DFT results

Formula; Case; Theory; Remark; Result
the reaction BH2* → BH* + H* on Ru(10-11); -; rev-vdW-DF2; not checked against measurements; reaction energy relative to isolated adsorbed species, without coadsorbate interactions -0.40 eV
Si(100)-(2×1), with one F on each dimer atom; "etch step (*Ge)(*Si)(*SiF)SiF + F2(g) → (*Ge)(*SiF)SiF2 + *SiF (F2 breaking the Si-Si back bond; Ge in place of one of the site's Si neighbours), 1.18 nm² cell"; r2SCAN+rVV10; not checked against measurements; energy of reaction (infinitely separated reactants to product) -7.25 eV
CH2C(CH2)NCHC* → CH2C(CH2)N* + CHC* on Ni-terminated δ-Ni2Si(100) (lattice parameters b < a < c); -; rev-vdW-DF2; "not checked against measurements; the surface itself rearranges"; reaction energy relative to isolated adsorbed species, without coadsorbate interactions 0.18 eV
NH2N* dissociation to NH2* + N* at the (110) surface of molybdenum; -; r2SCAN+rVV10//rev-vdW-DF2; not checked against measurements; reaction energy relative to isolated adsorbed species, without coadsorbate interactions -1.99 eV
amorphous Al2O3 with 7.2 OH per nm²; "reaction [C4H9O3P]H* + Ru(EtCp)2 → [C4H9O3P]Ru(EtCp)* + EtCpH (Ru(EtCp)2 = bis(ethylcyclopentadienyl)ruthenium) at a full inhibitor layer of butylphosphonic acid (bound by BuPO3H2 + OH* → PC4H10O3* + H2O; 5.4 per nm²), 1.11 nm² cell"; r2SCAN+rVV10; "not checked against measurements; one patch of a glass that a learned potential made; the reference layer relaxed to a lower form; the separated products may be too high; the slab has a lower form"; ΔEr for non-interacting reactants going to non-interacting products 2.65 eV
otherwise hydrogen-covered silicon (001)-(2×1) surface; "reaction BH2* + H* → BH* + H2(g) (elimination from an adsorbed fragment; the group's H leaves with the other site's H) at neighbouring atoms of two dimers in one row (Ge-BH2 and Ge-H), lateral cell area of 2.36 nm²"; RPBE//r2SCAN+rVV10; "not checked against measurements; other bonds change too; the path's product lies well above the lowest; the surface rearranged as it relaxed"; "ΔE to the non-interacting products (reaction energy) 1.60 eV; pre-desorption reaction energy (to adsorbed products) 1.67 eV; E_des of the gaseous product -0.06 eV"
SiH3Cl* -> SiH2Cl* + H* on RhSi(011) with the MnP structure, Si-terminated, in the b < a < c setting; -; optB88-vdW//rev-vdW-DF2; not checked against measurements; reaction energy relative to isolated adsorbed species, without coadsorbate interactions -1.06 eV
dissociation of adsorbed Ti(CH2) into adsorbed Ti and adsorbed CH2 on the mixed N/Ti-terminated TiN(100) surface; -; r2SCAN+rVV10//rev-vdW-DF2; this method puts whole depositions too far uphill; reaction energy relative to isolated adsorbed species, without coadsorbate interactions 1.87 eV